Simulation summary

| formula | symmetry | method | computed layer band gap [eV] | computed layer least direct gap [eV] |
|---|---|---|---|---|
| MoSSe | P-3m1, no. 164 | r2SCAN+rVV10 | 1.63 | 1.68 |